a free-standing (101) film of 5 cation layers cut from tetragonal (P42/nmc) HfO2, indexed on a 3.6 × 3.6 × 5.2 Å cell, with 6 H2O taken up on each face per 45 Å² cell
functional: r2SCAN+rVV10
remark: not checked against measurements; some molecules are loosely bound and turn easily; sensitive to the arrangement of H; the k-mesh can miss a band edge
electron affinity (from the bulk band edge, mean of both faces): 0.46 eV